Calculated properties

## NbPtGe (Pnma)
PBEsol results
magnetization M: 0.00 μB/atom

## Rb₂Ag₂SeS (Amm2, #38)
DD-RSH-CAM with spin-orbit coupling results
theoretical bandgap: 3.64 eV